First-principles data

F at the Σ3 (112)[1-10] symmetric tilt grain boundary in fcc Al, one solute atom per 0.78 nm² by PBEsol (remark: the same calculation in r2SCAN missed its lab check) -> segregation energy from a substitutional site in bulk Al (negative if bound) (most stable site) -0.45 eV